Computed values

According to rev-vdW-DF2, the transition state for diffusion of B into the Si-terminated NbSi2(10-12) surface (1.0 B atoms/nm², between its most stable site up to 2.15 Å deep and that 2.15 to 4.3 Å deep) (remark: the saddle leads to a state with a displaced host atom) has a z(B) − z(top atoms of clean surface) of -1.43 Å, a shortest d(B–Si) of 1.94 Å, a shortest d(B–Nb) of 2.28 Å and an atoms-in-molecules (AIM) charge of boron of -1.51 e.